Calculations on ReRu (Pmma, no. 51) with r2SCAN meta-GGA yield a magnetic moment of 0.00 μB/atom. With r2SCAN meta-GGA, we obtain for ScTiNi2Sn2 (R3m, no. 160) a magnetic moment of 0.00 μB/atom. Calculations on tantalum dinitride (P21/c, no. 14) with r2SCAN meta-GGA yield a magnetic moment of 0.00 μB/atom. With r2SCAN meta-GGA, we obtain for CeSi3 (Pm-3m, no. 221) a magnetic moment of 0.00 μB/atom. Calculations on TlAgCu2S2 (C2/m, no. 12) with r2SCAN+rVV10 yield a magnetic moment of 0.00 μB/atom. With HSEsol, we obtain for NaGaS2 (I-42d, no. 122) a magnetic moment of 0.00 μB/atom. Calculations on K2Li2TiS4 (Ccce, no. 68) with HSEsol yield a magnetic moment of 0.00 μB/atom. Calculations on Ge2Te (P-3m1, no. 164) with r2SCAN+D4 yield a magnetic moment of 0.00 μB/atom. With r2SCAN+rVV10, we obtain for Ru2Sb (Fm-3m, no. 225) a magnetic moment of 0.45 μB/atom. With r2SCAN meta-GGA, we obtain for sodium nitrite (P-421m, no. 113) a magnetic moment of 0.00 μB/atom. With r2SCAN+rVV10, we obtain for HgIrTe2Cl (Pc, no. 7) a magnetic moment of 0.00 μB/atom. Calculations on A15 Nb3Pb (Pm-3n, no. 223) with r2SCAN meta-GGA yield a magnetic moment of 0.08 μB/atom. Calculations on LuNiGe2 (Immm, no. 71) with r2SCAN meta-GGA yield a magnetic moment of 0.00 μB/atom. Calculations on cesium strontium iodide (Pnma, no. 62) with r2SCAN+rVV10 yield a magnetic moment of 0.00 μB/atom. With DFT (PBE), we obtain for K2ZrS3 (Cmc21, no. 36) a magnetic moment of 0.00 μB/atom. With r2SCAN meta-GGA, we obtain for Mg2Ti3N5 (P-1, no. 2) a magnetic moment of 0.00 μB/atom.